Q: What does DFT (PBEsol) give for YPd (Pm-3m) (remark: doubtful: two programs disagree under PBEsol)?
A: The density of states within about 0.2 eV of the Fermi level is 0.598 states/eV per atom, the mean Fermi velocity is 7.260 10⁵ m/s and the energy relative to the Cmcm structure is 33.80 meV/atom.

Task: estimate the DFT (PBEsol) result for TaCr2B4 (Immm).
Answer: density of states within about 0.2 eV of the Fermi level 0.681 states/eV per atom